Compound & Symmetry & System & Method & Remark & Electron affinity (semilocal DFT) [eV] & Semilocal ionization energy [eV] \\
\hline
(11-20) rhombohedral Ca$_{2}$ErTaO$_{6}$ surface & R3 & - & r2SCAN meta-GGA & 4f levels left out & 1.44 & 6.42 \\
(310) cubic molybdenum trifluoride surface & Pm-3m & - & r²SCAN+U+rVV10 & the crystal distorts in a learned potential & 3.61 & 7.77 \\
(021) monoclinic nickel pyrovanadate surface & C2/m & - & r²SCAN+rVV10 & about 0.8 eV less on a face of like energy & 5.88 & 7.49 \\
TlBH4 & F-43m & (210) surface & r²SCAN+rVV10 & about 0.3 eV more on a face of like energy & 2.09 & 6.28 \\